Calculated properties

Compound	Space group	System	Functional	Result
Ti<sub>4</sub>Ta<sub>4</sub>TeSe<sub>3</sub>	I4mm	-	HSE06+D3(BJ)	average volume per atom 17.5 Å³ per atom
CuCd2GaS4	I-42m	-1% uniaxial strain along [001]	HSE06	unit-cell edge length a 5.627 Å; c lattice constant 11.15 Å; mass density 4.574 g/cm³; mean NN distance 2.366 Å; shortest S–neighbor distance in the first coordination shell 2.298 Å; longest S bond length in the first coordination shell 2.530 Å